Computed values

HISS + one-dimensional multiphonon theory with HSE06 coupling run on IGZO [P2/m], hydrogen interstitial complexed with a zinc-site vacancy, cation-ordered cell, M = 1 μB at charge 0, M = 0 μB at charge -1 (remark: one charge is never the lowest (negative U); such values missed their lab check badly, and real capture can be far faster) finished: electron trapping cross-section at 300 K, direct multiphonon mechanism, trap charge 0 before capture = 2.6e-19 cm²
transition-state theory on HSE06-D3(BJ)//r2SCAN+rVV10 with a CCSD(T) cluster correction run on Si(100) 2×1 with both atoms of every dimer bearing one Cl, etch step (*Si)2(*SiCl)Si• + HBr(g) → (*Si)2(*SiCl)SiBr + H(g) (the dangling bond taking Br from HBr), lateral cell area of 1.18 nm² (remark: this method missed its lab check on barriers; semilocal DFT tends to lower or remove radicals' barriers) finished: common logarithm of the reaction frequency per free site in s⁻¹ at 25 °C, gas supplied at 1 Torr = -3.7, common logarithm of the reaction frequency per free site in s⁻¹ at 250 °C, gas supplied at 1 Torr = -0.4, common logarithm of the reaction frequency per free site in s⁻¹ at 600 °C, gas supplied at 1 Torr = 1.6, base-10 logarithm of the forward rate constant in s⁻¹ at 25 °C, with the adsorbed state as the initial state = 1.9, base-10 logarithm of the forward rate constant in s⁻¹ at 250 °C, with the adsorbed state as the initial state = 6.7, base-10 logarithm of the forward rate constant in s⁻¹ at 600 °C, with the adsorbed state as the initial state = 9.4
transition-state theory on r2SCAN+rVV10 run on clean (0001) surface of ruthenium, trihydrido(trimethylamine)aluminium adsorbed on a full inhibitor layer of aniline (bound by aniline → C6H6N* + ½ H2; 1.9 per nm²), lateral cell area: 1.57 nm² (remark: not checked against measurements; with estimated vibrations) finished: Arrhenius activation energy for molecular desorption (250 °C) = 3.75 eV, log10 of the pre-exponential for desorption of the adsorbed molecule without reaction, in s⁻¹, at 250 °C = 16.9, base-10 logarithm of the rate constant for desorption of the intact molecule in s⁻¹ at 150 °C = -27.8, base-10 logarithm of the rate constant for desorption of the intact molecule in s⁻¹ at 250 °C = -19.2, base-10 logarithm of the rate constant for desorption of the intact molecule in s⁻¹ at 350 °C = -13.4
r2SCAN+rVV10 run on low-density amorphous SiO2 network, one Ne atom, bottleneck of one cell, ring = 8 Si + 8 O, d(bottleneck center–nearest atom) = 2.29 Å in the unperturbed host, guest–host d_min = 2.51 Å for Ne···O (remark: not checked against measurements; the glass is a bond-switching model) finished: bottleneck energy of the easiest permeation path through the glass, relative to the permeant in vacuum = 0.12 eV, diffusion energy barrier ΔE_diff (top of the easiest pathway through the glass, with the lowest-energy site as zero) = 0.27 eV, ZPE-corrected minus uncorrected permeation barrier = 0.02 eV
r2SCAN+rVV10 run on monoclinic (P21/c) HfO2, clamped to the polar phase's (001) plane at -3% biaxial strain, in its own lowest orientation finished: effective coordination number of hafnium = 6.6, mean bond length around Hf = 2.099 Å, effective coordination number of oxygen = 3.4, mean bond length around O = 2.099 Å
B3LYP-D4/C-PCM with 12 explicit outer waters run on [Sn(H2PO4)(OH)3(H2O)2] (solvent: water), octahedral, singlet, ligand bound by 1 phosphoryl O, protonated at phosphoryl O ×2; ligand, in any protonation state: phosphate finished: average Sn–O(phosphoryl) bond length = 2.105 Å, mean Sn–OH bond distance = 2.049 Å, average tin–water bond length = 2.153 Å, number of solute–H···OH₂ hydrogen bonds to the outer waters = 7, number of H-bonds accepted by the solute from the outer waters = 7